Simulation summary

According to r2SCAN+rVV10, Sc2GeI2 (R-3m) has a basal-plane hole effective mass of 0.44 m0 and an effective mass of holes in the c direction of 8.2 m0.
According to r2SCAN+rVV10, the 121Sb Mössbauer resonance in Sb16Se3 (R-3m) has a mean IS (vs. InSb) of -3.20 mm/s.
According to r2SCAN+U+rVV10, CrSbO2F6 (P-1) has an O 2p orbital occupancy per atom of 4.7, a barycentre of the filled part of the O 2p band referenced to the valence band edge Ev of -3.32 eV, a F 2p orbital occupancy per atom of 5.5 and a barycentre of the filled part of the F 2p band referenced to the valence band edge Ev of -3.62 eV.
According to DFT (r2SCAN), schreibersite (NiFe2P) has a free-carrier plasma frequency of 2.16 eV, an rms electron group velocity at EF of 1.86 ×10⁵ m/s, a figure of merit ρ0λ of 25.5 ×10⁻¹⁶ Ω m², a min. plasma freq. of 1.82 eV, a largest intraband plasma frequency of 2.72 eV and a ρλ along the most favorable axis of 18.8 ×10⁻¹⁶ Ω m².
At the DFT (r2SCAN) level, TaGaBa4O8 (Cmmm) shows an electron effective mass along [100] of 0.61 m0, an electron effective mass me* along the b direction of 0.72 m0 and an electron mass parallel to the c-axis of 0.78 m0.
According to DFT (r2SCAN), CuCoMg4La2 (Amm2) has a density of electronic states at εF of 0.52 per eV per atom.
At the r2SCAN+rVV10 level, Sr2Ag4InBi3 (P-4m2) shows a principal component of the electric field gradient at the strontium site of 2.19 ×10²¹ V/m², a η of the EFG at Sr of 0.64, a magnitude of the Sr quadrupole coupling constant of 16.2 MHz, a frequency of the uppermost Sr NQR line of 2.61 MHz, a principal component of the electric field gradient at the indium site of -12.0 ×10²¹ V/m² and a η of the EFG at In of 0.00.
At the DFT (r2SCAN) level, La2ON (R-3m) shows a CIE 1976 lightness of 47, a colour parameter a* of 70, a CIELAB yellow-blue coordinate b* of 16 and a CIE 1976 a,b chroma of 72.
At the DFT (r2SCAN) level, NaScB2O5 (P21/c) shows an average atomic basin volume of sodium from Bader analysis of 8.7 Å³, an average atomic basin volume of scandium from Bader analysis of 8.4 Å³, an average atomic basin volume of boron from Bader analysis of 1.5 Å³ and an average atomic basin volume of oxygen from Bader analysis of 15.7 Å³.
According to DFT (r2SCAN), RuNi4W (Cmmm) has an optical absorption per unit volume of a small spherical particle in water between 400 and 700 nm of 9.0 μm²/μm³ and an optical absorption per unit volume of a small spherical particle in water between 700 and 1350 nm of 2.6 μm²/μm³.
At the DFT (r2SCAN) level, ZrAuKS3 (P21/m) shows a density-of-states mass of conduction electrons of 1.5 m0, a 300 K effective density of conduction-band states NC of 4.5e+19 cm⁻³, a gap to the next-higher conduction band of 0.10 eV, a hole effective mass of 0.87 m0, a mdh* of 1.6 m0 and an effective density of states in the valence band at 300 K of 4.9e+19 cm⁻³.
At the r2SCAN+U level, FeHP2O7 (P21/c) shows an E above hull of 6 meV per atom and a density of 3.08 g cm⁻³.
At the DFT (r2SCAN) level, In2Au3Ag7 (Cmmm) shows a N_4d(EF) of Ag in states/(eV·Ag atom) of 0.041, a N_5d(EF) of Au in states/(eV·Au atom) of 0.067, a N_5s(EF) of In in states/(eV·In atom) of 0.097 and a N_5p(EF) of In in states/(eV·In atom) of 0.49.
According to DFT (r2SCAN), NiAs-type MoN has a free-carrier plasma frequency of 8.29 eV, an rms electron group velocity at EF of 7.66 ×10⁵ m/s, a figure of merit ρ0λ of 5.68 ×10⁻¹⁶ Ω m², a min. plasma freq. of 6.84 eV, a largest intraband plasma frequency of 8.93 eV and a ρλ along the most favorable axis of 4.89 ×10⁻¹⁶ Ω m².
At the r2SCAN+rVV10 level, USr2K3S6 (C2/m) shows a principal component of the electric field gradient at the strontium site of 3.20 ×10²¹ V/m², a η of the EFG at Sr of 0.02, a magnitude of the Sr quadrupole coupling constant of 23.6 MHz and a frequency of the uppermost Sr NQR line of 3.93 MHz.
According to DFT (r2SCAN), Nb3Mo7 (C2/m) has an E_form of -0.1 eV atom⁻¹.